baddeleyite (ZrO2), gallium-on-zirconium substitution complexed with a gallium-on-zirconium substitution, most stable geometry for each charge state by DD-r²SCAN (remark: not checked against measurements) => lowest eigenvalue of the elastic dipole tensor in charge state 0 (positive for lattice expansion) -9.9 eV, median of the three elastic dipole tensor eigenvalues for the defect with charge 0 (positive when the crystal tends to expand) -7.4 eV, P_1 in the 0 charge state (elastic dipole principal values ordered P_1 ≥ P_2 ≥ P_3, positive for dilatation of the crystal) 3.8 eV
wurtzite AlN (space group P63mc), beryllium-on-aluminum substitution complexed with a zirconium-on-aluminum substitution, most stable geometry for each charge state by r2SCAN (remark: not checked against measurements) => lowest eigenvalue of the elastic dipole tensor in charge state 0 (positive for lattice expansion) 0.1 eV, median of the three elastic dipole tensor eigenvalues for the defect with charge 0 (positive when the crystal tends to expand) 7.5 eV, P_1 in the 0 charge state (elastic dipole principal values ordered P_1 ≥ P_2 ≥ P_3, positive for dilatation of the crystal) 8.0 eV
alpha-GaN, phosphorus-on-nitrogen substitution complexed with interstitial gallium, most stable geometry for each charge state by HSE06 (remark: not checked against measurements) => lowest principal value of the elastic dipole tensor for q = +1, E_F = E_VBM (positive = expansive) 28.6 eV, middle of the three eigenvalues of the elastic dipole P, charge state q = +1, Fermi level pinned at the VBM, P > 0 for expansion 38.7 eV, largest eigenvalue of the defect force-dipole tensor at charge +1, with the Fermi level at the valence band edge (positive when the defect expands the lattice) 54.6 eV
theta-Al2O3, nitrogen-on-oxygen substitution complexed with a missing oxygen atom, at the global minimum of its migration energy profile by DD-r²SCAN (remark: a rival form or path lies close; not checked against measurements) => lowest principal value of the elastic dipole tensor for q = -1, E_F = E_VBM (positive = expansive) -2.1 eV, middle of the three eigenvalues of the elastic dipole P, charge state q = -1, Fermi level pinned at the VBM, P > 0 for expansion 2.4 eV, largest eigenvalue of the defect force-dipole tensor at charge -1, with the Fermi level at the valence band edge (positive when the defect expands the lattice) 5.4 eV
hexagonal La2O3 (space group P-3m1), Ge on La's site next to N on O's site, in its lowest form at each charge by DD-r²SCAN (remark: the supercell may bias an open shell's anisotropy; not checked against measurements) => lowest principal value of the elastic dipole tensor for q = +3, E_F = E_VBM (positive = expansive) -6.4 eV, middle of the three eigenvalues of the elastic dipole P, charge state q = +3, Fermi level pinned at the VBM, P > 0 for expansion 2.9 eV, largest eigenvalue of the defect force-dipole tensor at charge +3, with the Fermi level at the valence band edge (positive when the defect expands the lattice) 7.7 eV
HfZrO4 (space group Pc), La on Zr's site next to interstitial H, an ordered alloy, in its lowest form at each charge by r2SCAN (remark: not checked against measurements) => lowest eigenvalue of the elastic dipole tensor in charge state 0 (positive for lattice expansion) 16.6 eV, median of the three elastic dipole tensor eigenvalues for the defect with charge 0 (positive when the crystal tends to expand) 19.5 eV, P_1 in the 0 charge state (elastic dipole principal values ordered P_1 ≥ P_2 ≥ P_3, positive for dilatation of the crystal) 21.9 eV
wurtzite BeO, boron-on-beryllium substitution complexed with hydrogen in an interstitial position, most stable geometry for each charge state by DD-r²SCAN (remark: the pair may not be bound; not checked against measurements) => lowest principal value of the elastic dipole tensor for q = +2, E_F = E_VBM (positive = expansive) -0.6 eV, middle of the three eigenvalues of the elastic dipole P, charge state q = +2, Fermi level pinned at the VBM, P > 0 for expansion -0.1 eV, largest eigenvalue of the defect force-dipole tensor at charge +2, with the Fermi level at the valence band edge (positive when the defect expands the lattice) 14.9 eV
beta-Ga2O3, germanium-on-gallium substitution complexed with a magnesium-on-gallium substitution, most stable geometry for each charge state by HSE06 (remark: the supercell may bias an open shell's anisotropy; not checked against measurements) => lowest principal value of the elastic dipole tensor for q = +1, E_F = E_VBM (positive = expansive) -1.6 eV, middle of the three eigenvalues of the elastic dipole P, charge state q = +1, Fermi level pinned at the VBM, P > 0 for expansion 4.5 eV, largest eigenvalue of the defect force-dipole tensor at charge +1, with the Fermi level at the valence band edge (positive when the defect expands the lattice) 6.9 eV
HfO2 (space group Pca21), Sc on Hf's site next to a vacancy of O, in its lowest form at each charge by DD-r²SCAN (remark: not checked against measurements) => lowest principal value of the elastic dipole tensor for q = +1, E_F = E_VBM (positive = expansive) -5.7 eV, middle of the three eigenvalues of the elastic dipole P, charge state q = +1, Fermi level pinned at the VBM, P > 0 for expansion 2.2 eV, largest eigenvalue of the defect force-dipole tensor at charge +1, with the Fermi level at the valence band edge (positive when the defect expands the lattice) 4.6 eV
zinc-blende InP (space group F-43m), palladium-on-indium substitution, most stable geometry for each charge state by DD-r²SCAN (remark: the same atoms are lower as another defect; the spin is unsure) => lowest principal value of the elastic dipole tensor for q = +1, E_F = E_VBM (positive = expansive) -8.2 eV, middle of the three eigenvalues of the elastic dipole P, charge state q = +1, Fermi level pinned at the VBM, P > 0 for expansion -3.9 eV, largest eigenvalue of the defect force-dipole tensor at charge +1, with the Fermi level at the valence band edge (positive when the defect expands the lattice) -3.9 eV
cubic Y2O3 (space group Ia-3), interstitial Si, in the lowest form on its migration path by r2SCAN (remark: a rival form or path lies close; not checked against measurements) => lowest eigenvalue of the elastic dipole tensor in charge state 0 (positive for lattice expansion) 7.0 eV, median of the three elastic dipole tensor eigenvalues for the defect with charge 0 (positive when the crystal tends to expand) 15.8 eV, P_1 in the 0 charge state (elastic dipole principal values ordered P_1 ≥ P_2 ≥ P_3, positive for dilatation of the crystal) 22.6 eV
cubic BAs, bismuth-on-boron substitution, most stable geometry for each charge state by DD-r²SCAN (remark: not checked against measurements) => lowest eigenvalue of the elastic dipole tensor in charge state 0 (positive for lattice expansion) 23.4 eV, median of the three elastic dipole tensor eigenvalues for the defect with charge 0 (positive when the crystal tends to expand) 23.4 eV, P_1 in the 0 charge state (elastic dipole principal values ordered P_1 ≥ P_2 ≥ P_3, positive for dilatation of the crystal) 30.6 eV
bixbyite In2O3 (space group Ia-3), zinc-on-indium substitution complexed with a missing oxygen atom, most stable geometry for each charge state by HSE06 (remark: not checked against measurements) => lowest principal value of the elastic dipole tensor for q = +1, E_F = E_VBM (positive = expansive) -4.8 eV, middle of the three eigenvalues of the elastic dipole P, charge state q = +1, Fermi level pinned at the VBM, P > 0 for expansion -1.0 eV, largest eigenvalue of the defect force-dipole tensor at charge +1, with the Fermi level at the valence band edge (positive when the defect expands the lattice) 0.8 eV
zinc-blende ZnTe, chlorine-on-tellurium substitution complexed with hydrogen in an interstitial position, most stable geometry for each charge state by DD-r²SCAN (remark: the pair may not be bound; not checked against measurements) => lowest principal value of the elastic dipole tensor for q = +2, E_F = E_VBM (positive = expansive) 7.4 eV, middle of the three eigenvalues of the elastic dipole P, charge state q = +2, Fermi level pinned at the VBM, P > 0 for expansion 8.7 eV, largest eigenvalue of the defect force-dipole tensor at charge +2, with the Fermi level at the valence band edge (positive when the defect expands the lattice) 9.6 eV
rhombohedral AlLaO3, vanadium-on-aluminum substitution, most stable geometry for each charge state by DD-r²SCAN (remark: rough, as the host's stress is far from linear; the supercell may bias an open shell's anisotropy; not checked against measurements) => lowest eigenvalue of the elastic dipole tensor in charge state 0 (positive for lattice expansion) 7.1 eV, median of the three elastic dipole tensor eigenvalues for the defect with charge 0 (positive when the crystal tends to expand) 9.3 eV, P_1 in the 0 charge state (elastic dipole principal values ordered P_1 ≥ P_2 ≥ P_3, positive for dilatation of the crystal) 9.3 eV
zinc-blende GaAs (space group F-43m), Ga on As's site, in its lowest form at each charge by HSE06 => lowest principal value of the elastic dipole tensor for q = -1, E_F = E_VBM (positive = expansive) -1.3 eV, middle of the three eigenvalues of the elastic dipole P, charge state q = -1, Fermi level pinned at the VBM, P > 0 for expansion 4.4 eV, largest eigenvalue of the defect force-dipole tensor at charge -1, with the Fermi level at the valence band edge (positive when the defect expands the lattice) 4.4 eV